Computed values

We ran HSE06 on the (110) surface of ScIn(AsO4)2 in I-4m2 (ending in 2 O over ScAs, from the bulk band edges) and found that its ionization potential is 9.58 eV.